DFT results

TiCoNiCu in Pmmm was studied in HSE06 hybrid DFT, where its density of states within about 0.4 eV of the Fermi level equals 0.218 states/eV per atom.

Within PBE0, Au substituting for Nb in Ca2Nb2O7 in Fd-3m (1 in 8) (remark: doubtful) is found to have a theoretical widest gap near the Fermi level of 1.899 eV. In experiments on undoped Ca2Nb2O7 (phase not stated), the band gap is 4.3 eV (powder).

S at the B position in AlB2-type B2Zr in P6/mmm, hexagonal (1 of 16 replaced) was studied in mBEEF, where its density of states within about 0.4 eV of the Fermi level equals 0.255 states/eV per atom.

Within PBEsol+SOC, the (10-10) surface of GdPdAl in P-62m (6.2 Å film) is found to have a work function of 2.89 eV.

Within GGA-PBEsol, Ge6HfN6Sc17 in Amm2, orthorhombic is found to have a density of states within about 0.4 eV of the Fermi level of 0.672 states/eV per atom.

The (11-20) facet of IrRh2CoAl4 intermetallic in R-3m, rhombohedral (4.2 Å slab) was studied in GGA-PBEsol, where its density of states within about 0.2 eV of the Fermi level equals 0.835 states/eV per atom, its spin polarisation near the Fermi level equals -23.09 % and its largest spin moment on one atom equals 0.667 μB.

In at the Si position in platinum palladium silicide (PtPdSi) in P4/nmm, tetragonal (1 of 8 replaced) was studied in MS-B86bl, where its density of states within about 0.4 eV of the Fermi level equals 0.148 states/eV per atom.

Within PET-MAD-S 1.6+D3(BJ) (machine-learned potential), Sr3PSb in Pmmn is found to have an elastic Debye temperature of 249.3 K.